Calculated properties

amorphous InGaZnO4 of low density (5.24 g/cm³), O atom (bonded to 1 In and 2 Ga; 2.99 Å from the defect) at interstitial H (charge -1; as H on metal; nearest metals In at 1.8 Å, In at 2.8 Å, Ga at 3.0 Å, Zn at 3.2 Å and In at 3.3 Å) by LAK on r²SCAN geometries (remark: such values missed their lab check; a learned potential made the glass; usually not the lowest form at this charge; includes a lasting rearrangement of the glass) => C_Q(¹⁷O) 4.27 MHz